Q: What does r2SCAN+rVV10 give for the reaction 1/2 N2(g) → N(surface) on N adsorbed on clean Ag(111), coverage 6.9 nm⁻² (0.86 nm² supercell) (remark: this method missed its lab check; a rebuilt layer, which a real surface needn't reach)?
A: The mean differential reaction energy over the range from zero to this coverage is 2.44 eV and the mean differential reaction energy over the coverage step from 4.6 per nm² to this coverage is 2.10 eV.

Task: estimate the LDA on PBEsol geometries result for randomly placed Al vacancies in cobalt aluminide (Pm-3m) (starting from ferromagnetic order, with defects on 6% of aluminum positions, or 2.8 out of 100 sites in the crystal).
Answer: average local moment magnitude 0.00 Bohr magnetons and maximum magnitude of the on-site magnetic moment 0.16 Bohr magnetons

Task: estimate the r²SCAN result for Na on Ga's site at the perfect basal screw dislocation in gallium nitride (P63mc) (Burgers vector 1/3⟨11-20⟩, line along ⟨11-20⟩, core structure: shuffle set, in the middle of a six-membered ring, one defect per 12.7 Å of line).
Answer: nearest-neighbor distance of Na in bulk, q = -2 2.20 Å and net charge on the sodium atom from Löwdin population analysis, for the bulk defect with total charge -2 0.80 e

Task: estimate the LAK on r2SCAN geometries result for an In atom (bonded to 6 O; 3.15 Å from the defect) at an O vacancy with one H 3.1 Å away (charge -1; as H on metal; the missing O was bonded to 1 In, 1 Ga and 2 Zn; the metals nearest to the vacant site are In at 1.7 Å, In at 2.1 Å, Zn at 2.2 Å, Ga at 2.7 Å and Zn at 3.2 Å) in a-InGaZnO (In:Ga:Zn = 1:1:2) (remark: such values missed their lab check, which had only other elements; a learned potential made the glass; metals trap two of the electrons, and in HSE06 such forms are almost never as stable as charge +1; includes a lasting rearrangement of the glass).
Answer: ¹¹⁵In NMR quadrupolar coupling parameter C_Q -267 MHz